Computed values

- orthorhombic GeMg2O4 [Imma, No. 74]: r2SCAN electron band mass 0.35 mₑ
- monoclinic B4GeO9Rb2 [P21, No. 4]: r2SCAN electron band mass 0.60 mₑ